We ran r²SCAN+U on Magnéli phase O11V6 and found that its theoretical density is 4.65 g/cm³ and its formation energy with respect to competing phases is 0 meV atom⁻¹.
We ran r²SCAN+rVV10 on F2Li5 in R-3m and found that its theoretical density is 1.35 g/cm³, its energy of cohesion is 3.17 eV atom⁻¹ and its DOS at E_F is 0.164 per eV per atom.
We ran r²SCAN on O6SnTi2 in P-31m and found that its theoretical density is 5.33 g/cm³, its formation energy with respect to competing phases is 45 meV atom⁻¹ and its energy of cohesion is 6.09 eV atom⁻¹.
We ran r²SCAN on rock-salt lanthanum monotelluride and found that its theoretical density is 6.46 g/cm³, its formation energy with respect to competing phases is -105 meV atom⁻¹, its energy of cohesion is 4.94 eV atom⁻¹ and its DOS at E_F is 0.71 per eV per atom. In the lab, it shows a density of 6.68 g/cm³ (cubic, theoretical density).
When As2CoO6 in P-31m is calculated with r²SCAN+U, the theoretical density is 5.66 g/cm³ and the formation energy with respect to competing phases is -58 meV atom⁻¹.
We ran r²SCAN on NaSc2S3 in P-3m1 and found that its theoretical density is 3.02 g/cm³, its formation energy with respect to competing phases is 2 meV atom⁻¹, its energy of cohesion is 5.04 eV atom⁻¹ and its DOS at E_F is 0.27 per eV per atom.
When CClLaN2 in P21/m is calculated with r²SCAN, the theoretical density is 4.43 g/cm³, the formation energy with respect to competing phases is -48 meV atom⁻¹ and the energy of cohesion is 5.95 eV atom⁻¹.
When Zn2TeS in I-42d is calculated with r²SCAN+rVV10, the theoretical density is 5.16 g/cm³, the formation energy with respect to competing phases is 37 meV atom⁻¹ and the energy of cohesion is 2.95 eV atom⁻¹.